Simulation summary

Zr3O (P6322) by PBEsol (remark: doubtful: the average over energy may be far from the value at the Fermi level itself, and can even change the other way) -> D(E) averaged from about 0.2 eV below to about 0.2 eV above E_F 0.701 states/eV per atom
Cu5Pt (C2/m, #12), uniaxial [001] strain of +1% by PBEsol -> D(E) averaged from about 0.2 eV below to about 0.2 eV above E_F 0.318 states/eV per atom, strain-induced change in total energy 0.456 meV/atom, stress along the uniaxial loading direction (positive for tension) 1.331 GPa
SnSiGe2 (R3m), -0.8% biaxial strain in the (0001) plane by LDA -> D(E) averaged from about 0.2 eV below to about 0.2 eV above E_F 0.075 states/eV per atom, strain-induced change in total energy 1.653 meV/atom, mean in-plane stress σ_∥ (positive = tensile) -1.227 GPa
WN (P63/mmc) by PBE -> D(E) averaged from about 0.2 eV below to about 0.2 eV above E_F 0.408 states/eV per atom
P2S6TiV, two-dimensional structure by PBE (remark: doubtful) -> D(E) averaged from about 0.2 eV below to about 0.2 eV above E_F 0.294 states/eV per atom, spin polarization around the Fermi energy -99.81 %, largest single-site spin moment (m_max) 1.761 Bohr magnetons
N5Ru3Zr2 (R-3m, #166) by LDA -> D(E) averaged from about 0.2 eV below to about 0.2 eV above E_F 0.386 states/eV per atom
MoNbSe2Te2 (P-6m2, #187), +2% isotropic strain within the (0001) plane by LDA -> D(E) averaged from about 0.2 eV below to about 0.2 eV above E_F 0.562 states/eV per atom
AsFe2 (P4/nmm, #129), spin-unpolarized by SCAN -> D(E) averaged from about 0.2 eV below to about 0.2 eV above E_F 1.974 states/eV per atom